Q: What does DFT (r2SCAN) give for a Ga atom (neighbours O at 1.84, 1.85, 1.85 and 1.89 Å; nearest metal Ga at 3.06 Å; 4.18 Å from the defect) at an O vacancy (charge +1; the missing O was bonded to 1 In, 1 Ga and 2 Zn; nearest metals Ga at 1.8 Å, Zn at 2.1 Å, In at 2.3 Å, Zn at 2.7 Å and Ga at 3.5 Å) in amorphous InGaZnO<sub>4</sub> generated with a cooling rate of 270 K/ps (remark: not checked against measurements; a learned potential made the glass; it may ionize in a larger cell; this method's Ga and In couplings were 30 to 70% too small in two measured radicals; the isotropic part lacks core polarization; this form is never the stable one in HSE06)?
A: The isotropic ⁶⁹Ga hyperfine coupling is 80.2 MHz, the principal ⁶⁹Ga hyperfine value (smallest in size) is 76.1 MHz, the principal ⁶⁹Ga hyperfine value (middle in size) is 76.5 MHz and the principal ⁶⁹Ga hyperfine value (largest in size) is 88.2 MHz.